DFT results

## RbErZnSe3 (Cmcm)
hybrid DFT (HSE06) results
remark: 4f levels left out
calculated band gap: 3.1 eV

## Zn2InPN4 (Pmn21)
hybrid DFT (HSE06) results
calculated band gap: 2.9 eV